First-principles data

Q: What does r2SCAN+rVV10 give for the reaction Ru(tmm)(CO)3 → Ru(tmm)(CO)2* + CO (Ru(tmm)(CO)3 = tricarbonyl(trimethylenemethane)ruthenium) at a full inhibitor layer of (dimethylamino)trimethylsilane (bound by SiMe3(NMe2) + H* → SiC3H9* + C2H7N; 3.4 per nm²), less one molecule per cell, on amorphous TiO₂ with 4.1×10¹⁴ OH/cm² (1.46 nm² surface unit cell) (remark: one patch of a glass that a learned potential made)?
A: The QTAIM charge of the reacting O atom at the transition state is -1.18 e, the QTAIM charge of the reacting Ru atom at the transition state is 0.88 e and the QTAIM charge of the reacting C atom at the transition state is 1.08 e.

Task: estimate the CCSD(T)//PBE0-D3(BJ) result for the gas-phase reaction LiCl → Li + Cl (remark: not checked against measurements).
Answer: DH_298 (bond dissociation enthalpy) 460.8 kJ mol⁻¹

Task: estimate the r2SCAN+rVV10 result for one H2O molecule in a-SiCN:H (21 at.% H, Si₄₆N₃₂C₂₆H₂₈) (remark: not checked against measurements; the glass is a bond-switching model; for the intact gas, which may also react with the glass; may be too low, as a cell with no path isn't counted; in some cells a lower path may be missing).
Answer: median Ea for permeation (highest transition state on the easiest route through the glass vs. the free gas, n = 4 cells) 0.95 eV, ZPE-corrected Ea for permeation (energy maximum on the lowest-barrier route through the amorphous solid, relative to the free gaseous permeant, median of 4 cells) 1.05 eV, migration barrier from the lowest-energy site to the highest saddle point on the most favorable path through the glass, median across 4 simulation cells 1.69 eV and diffusion barrier height ΔE‡ + ΔZPE (highest point of the easiest path through the glass minus the lowest site, median of 4 cells) 1.70 eV

Q: What does RPBE on r2SCAN geometries give for vacancy-mediated migration of molybdenum in NbN in P6̄m2, no. 187 (Nb-site substitutional–vacancy pair, vacancy also on the Nb site) (remark: the same calculation in r2SCAN missed its lab check)?
A: The activation energy of diffusion at a fixed vacancy concentration is 3.01 eV.

Q: What does ωB97M-V//ωB97X-D3(BJ) give for gaseous InHCl2 (name: dichlorohydridoindium) (remark: not checked against measurements)?
A: The ionisation energy (vertical) is 11.38 eV, the adiabatic ionization energy (AIE) is 10.53 eV, the vertical electron affinity is 0.38 eV, the adiabatic electron affinity (EA_a) is 1.70 eV and the vertical detachment energy of the anion is 2.76 eV.

Task: estimate the GGA-PBEsol result for CaAl2Ge2 in P-3m1 (r2SCAN structure).
Answer: average Fermi velocity 5.07 ×10⁵ m/s

Q: What does r2SCAN + SOC + Boltzmann transport with a constant mean free path give for rock-salt HgTe in Fm-3m (r2SCAN structure) (remark: the same calculation in r2SCAN missed its lab check; without dispersion, so weakly bound layers or chains may lie too far apart; the lattice has imaginary phonons at 295 K in one or more functionals; the mean Hall coefficient's sign depends on the scattering that is assumed)?
A: The initial slope dρ_H/dB of the ordinary Hall resistivity at 295 K (negative if electron-like) is 0.711 ×10⁻¹⁰ m³/C.

Task: estimate the r²SCAN result for a Zn atom (bonded to 5 O; 2.27 Å from the defect) at an O vacancy holding two H (charge 0; as two H on metals; the missing O was bonded to 3 In and 1 Zn; nearest metals In at 2.1 Å, In at 2.2 Å, Zn at 2.3 Å, In at 3.1 Å and In at 3.2 Å) in amorphous multicomponent oxide with In, Ga and Zn cations in a mole ratio of 10:1:1 (remark: such values missed their lab check; a learned potential made the glass).
Answer: C_Q (e²qQ/h) of ⁶⁷Zn 20.2 MHz and electric-field-gradient (EFG) asymmetry η 0.30

Q: What does ωB97M-V//r2SCAN+rVV10 give for the reaction O-H* + Ru(PhEt)(Et-chd) → O-Ru(PhEt)(Et-chd·H)* (Ru(PhEt)(Et-chd) = (1-ethyl-1,4-cyclohexadiene)(ethylbenzene)ruthenium) on amorphous HfO2 with 6.7 OH per nm² (1.19 nm² cell) (remark: not checked against measurements; a structure isn't fully relaxed; one patch of a glass that a learned potential made)?
A: The E(adsorbed products) − E(separated reactants) is -1.01 eV.

Q: What does r2SCAN+rVV10 give for perovskite-type SrTiO₃ ((110) film clamped to the lattice of BaSnO3, space group Cc, pseudocubic axes a ≤ b) (remark: not checked against measurements; omits the quantum motion that keeps real SrTiO3 non-polar)?
A: The mean Ti polar displacement ⟨ua⟩ is 0.126 angstrom, the average polar displacement of Ti along b is 0.126 angstrom and the polar displacement parallel to c averaged over titanium sites is 0.194 angstrom.

Task: estimate the rev-vdW-DF2 result for BuOH adsorbed on bare Co(0001) (undissociated, 1.19 molecules/nm²) (remark: the same calculation in r2SCAN+rVV10 missed its lab check).
Answer: adsorption energy (negative if bound) -0.82 eV

Q: What does r2SCAN-D4//ωB97X-D3(BJ) give for the gas-phase dissociative electron attachment e⁻ + Hf(EtCp)(NMe2)3 → Hf(EtCp)(NMe2)2 + NMe2⁻ (remark: not checked against measurements)?
A: The thermodynamic threshold (T = 0 K) is 3.22 eV.

Q: What does a collision-limit estimate on ωB97M(2)//PBE0-D3(BJ) give for the gas-phase reaction TaF4(OSiMe3) → TaF4 + OSiMe3 (remark: not checked against measurements)?
A: The upper-bound log10 k(p→∞) at 200 °C, with k in s⁻¹ is -39.7, the upper-bound log10 k(p→∞) at 300 °C, with k in s⁻¹ is -29.4 and the upper-bound log10 k(p→∞) at 400 °C, with k in s⁻¹ is -22.2.

Q: What does r²SCAN give for wurtzite AlN with Sr on 25% of the cation sites and Hf on 25% of the cation sites (stress-free, one quasi-random Al24Sr12Hf12N48 cell, single domain) (remark: the same calculation in r2SCAN+rVV10 missed its lab check)?
A: The 33 component of the piezoelectric strain tensor d is 18.7 pm/V, the 31 component of the piezoelectric strain tensor d is -7.0 pm/V, the 15 component of the piezoelectric strain tensor d is -4.6 pm/V and the piezoelectric strain coefficient d33,f of a laterally clamped film, along c is 10.21 pm/V.

Q: What does rev-vdW-DF2 give for CH₃CHCH(a) → CH₂CHCH(a) + H(a) on the Al-terminated (100) face of RuAl?
A: The breaking C-H bond distance at the TS is 1.47 angstrom, the ν_imag of the transition state (magnitude, slab frozen) is 1344 cm-1, the net QTAIM charge on the adsorbate in the transition state is -1.48 e and the ZPE correction to the forward barrier is -0.15 eV.

Q: What does RPBE ΔSCF on r2SCAN+rVV10 geometries give for an O atom (bonded to C, and to Rh of the surface) of intact adsorbed EtCOOH on Rh(111) (clean surface) (coverage 1.01 × 10¹⁴ cm⁻²) (remark: its lab check passed, but had no case like this)?
A: The binding energy Eb of the oxygen 1s level with respect to the Fermi energy after calibration to one experimental line is 532.06 eV.

Task: estimate the HSE06 on r2SCAN geometries result for an O atom (bonded to 3 In and 1 Zn; 2.80 Å from the defect) at interstitial H (charge -1; as H on metal; nearest metals Zn at 1.7 Å, In at 2.0 Å, Zn at 2.7 Å, In at 2.8 Å and In at 3.2 Å) in amorphous ternary oxide containing indium and zinc in a mole ratio of 2 to 1 (remark: such values missed their lab check; a learned potential made the glass; usually not the lowest form at this charge).
Answer: ¹⁷O quadrupolar coupling constant C_Q -2.12 MHz

Q: What does r2SCAN+rVV10 give for polar orthorhombic (Pca21) Hf0.5Zr0.5O2 with Ge on 6.25% of the cation sites ((111) film at -1% biaxial strain, one quasi-random Hf15Zr15Ge2O64 cell, uniform polarization reversal with the polar and spacer layers swapping roles) (remark: this method missed its lab check; real films switch at far lower fields)?
A: The Ec (intrinsic, max. path slope, forward) is 8.6 MV/cm and the intrinsic Ec from the steepest slope of the path (backward) is 9.1 MV/cm.

Task: estimate the r2SCAN+rVV10 result for an oxygen vacancy located in the (100) 180° domain wall of tetragonal PbTiO₃ (a and b locked to those of SrTiO₃, defect with q = +2 at (0.5, 0, 0.5) (non-polar parent cell, fractional), A_wall = 65 Å² per defect, flat-wall switching path) (remark: not checked against measurements; uncorrected for its images' field, which can attract the wall).
Answer: easier-direction activation barrier for a domain-wall step across the defect 0.420 eV, harder-direction activation barrier for a domain-wall step across the defect 0.420 eV, ΔE_barrier for the DW to pass the defect, overall, easier direction 0.552 eV and overall energy barrier for the domain wall to pass the defect, harder direction 0.552 eV

Q: What does r2SCAN ΔSCF on r2SCAN+rVV10 geometries give for a C atom (in C4H10AlO; bonded to 3 H and Al) of reacted AlMe2(OiPr) (split into C4H10AlClO (with Cl from the slab, with no bond to the surface) and CH3 (on Si)) on chlorine-passivated Si(100)-2×1 surface with a single Cl on every dimer atom (coverage 0.85 × 10¹⁴ cm⁻²) (remark: not checked against measurements; other products may be lower)?
A: The C 1s BE shift from the gas-phase DMAI value for C with bonds to 3 H and Al is -0.55 eV, the initial-state part of the C 1s shift (relative to C bonded to 3 H and Al in gaseous AlMe2(OiPr)) is 0.55 eV and the final-state (screening) part of the C 1s shift (relative to C bonded to 3 H and Al in gaseous AlMe2(OiPr)) is -1.10 eV.

Task: estimate the ωB97M-V//r2SCAN+rVV10 result for the reaction O-H* + Ru(acac)2(CO)2 → O-Ru(acac)(CO)2* + Hacac (Ru(acac)2(CO)2 = bis(acetylacetonato)dicarbonylruthenium) on amorphous WO₃ with an OH density of 4.1 nm⁻², as a model of native W oxide (1.46 nm² surface unit cell) (remark: r2SCAN+rVV10 missed its lab check on barriers; a higher saddle may lie on the way; one patch of a glass that a learned potential made; the saddle covers only part of the step).
Answer: transition-state energy referenced to the reactants at infinite separation -0.66 eV

Task: estimate the scalar-relativistic r2SCAN result for a two-atom system of uncharged Kr and Mo in free space (for the lowest state found, signed by the polarity of the molybdenum end).
Answer: net electric dipole at a pair distance of 0.7 Å -2.18 D, net electric dipole at a pair distance of 0.8 Å -2.17 D, net electric dipole at a pair distance of 0.9 Å -1.31 D, net electric dipole at a pair distance of 1 Å -0.39 D, net electric dipole at a pair distance of 1.1 Å -1.07 D and net electric dipole at a pair distance of 1.2 Å -0.88 D

Q: What does HSE give for a vacancy of S next to interstitial H in 2H-WS2 in P63/mmc (2H polytype, at the measured lattice, charge +1, C3v symmetry, local vibrational mode: the highest of 2)?
A: The harmonic frequency is 1113 cm-1.

Task: estimate the ωB97X-D3(BJ) result for gaseous MoF3Cl3⁺ (doublet, cation of: trichlorotrifluoromolybdenum).
Answer: smallest chlorine–molybdenum–fluorine angle 86 deg, largest Cl–Mo–F bond angle 153 deg, smallest angle between two Mo–F bonds at the same Mo atom 88 deg and widest angle at molybdenum between two Mo–F bonds 172 deg